compound & space group & case & theory & remark & result \\
\hline
trigonal MgYNi$_2$Ga$_2$(11$\bar{2}$0) & P$\bar{3}$m1, trigonal & 8.3 Å thick layer & r2SCAN & - & near-Fermi-level density of states (DOS, window half-width ≈ 0.2 eV) 0.586 states/eV per atom \\
trigonal GdLa$_2$O$_3$(10$\bar{1}$0) & P$\bar{3}$m1, trigonal & 6.1 Å thick layer & PBEsol & - & near-Fermi-level density of states (DOS, window half-width ≈ 0.2 eV) 0.599 states/eV per atom; near-E$_F$ spin polarization -17.29 % \\
tetragonal CaAg$_2$Ga$_2$(1 0 0) & P4/nmm, tetragonal & 8.6 Å thick layer & WC & doubtful & near-Fermi-level density of states (DOS, window half-width ≈ 0.2 eV) 0.521 states/eV per atom \\
hexagonal VNi$_3$(10$\bar{1}$0) & P6$_3$/mmc, hexagonal & 8.5 Å thick layer & LDA & - & near-Fermi-level density of states (DOS, window half-width ≈ 0.2 eV) 0.754 states/eV per atom \\